We ran HSE06 ΔSCF on r2SCAN geometries on an O atom (neighbours In at 2.03 Å (which has 5 O), In at 2.15 Å (5 O), In at 2.28 Å (6 O)) in a-InGaZnO4 obtained at a quenching rate of 270 K ps⁻¹ (defect-free, melt-quenched sample 8) (remark: not checked against measurements; a learned potential made the glass) and found that its O 1s binding energy relative to the average for oxygen in the defect-free film is -0.21 eV.